tetragonal GeO2, Ge-site Cr (Cr_Ge), charge +1, spin 1/2, about D2h symmetry, nucleus: Ge with 6 O at 1.86 to 1.90 Å, 2.89 Å from the atom with the most spin, mean of 2 alike / r2SCAN on HSE06 geometries / quadrupole coupling eQVzz/h of ⁷³Ge 13.7 MHz / net spin on the atom (in its Voronoi cell) 0.013 electrons
wurtzite AlN in P63mc, Ge on Al's site next to Zn on Al's site, charge -1, spin 1/2, about C1 symmetry, nucleus: Ge with 4 N at 1.90 to 2.00 Å, part of the defect and with the most spin / DD-PBE0 on HSE06 geometries (remark: this charge is never the stable one) / quadrupole coupling eQVzz/h of ⁷³Ge 41.5 MHz / net spin on the atom (in its Voronoi cell) 0.276 electrons
diamond (C), Ge at a substitutional site paired with a native C interstitial (Ge_C–C_i), charge -1, spin 1/2, about Cs symmetry, nucleus: Ge with 5 C at 1.80 to 2.08 Å, part of the defect, 2.43 Å from the atom with the most spin / hybrid DFT (HSE06) / quadrupole coupling eQVzz/h of ⁷³Ge 25.4 MHz / field-gradient asymmetry η 0.67 / net spin on the atom (in its Voronoi cell) 0.003 electrons / net p spin on the atom (in its PAW sphere) 0.002 electrons
cubic Y2O3 in Ia-3, F on O's site next to Ge on Y's site, charge -1, spin 1/2, on the Y site with 6 O at a mean 2.28 Å, about C1 symmetry, nucleus: Ge with 2 O at 1.89 to 1.92 Å, part of the defect and with the most spin / r2SCAN on HSE06 geometries / quadrupole coupling eQVzz/h of ⁷³Ge -44.3 MHz / net spin on the atom (in its Voronoi cell) 0.531 electrons
hexagonal La2O3 in P-3m1, Ge on La's site next to Ge on La's site, charge -1, spin 1/2, about C1 symmetry, nucleus: Ge with 3 O at 1.78 to 1.82 Å, part of the defect and with the most spin / r2SCAN on HSE06 geometries (remark: this charge is never the stable one) / quadrupole coupling eQVzz/h of ⁷³Ge 15.0 MHz / net spin on the atom (in its Voronoi cell) 0.491 electrons
monoclinic ZrO2 in P2_1/c, Zr-site Ge paired with Zr-site La (Ge_Zr–La_Zr), charge 0, spin 1/2, about C1 symmetry, nucleus: Ge with 6 O at 1.87 to 2.03 Å, part of the defect, 2.92 Å from the atom with the most spin / r2SCAN on HSE06 geometries (remark: a lower, rearranged state exists) / quadrupole coupling eQVzz/h of ⁷³Ge 5.61 MHz / net spin on the atom (in its Voronoi cell) -0.004 electrons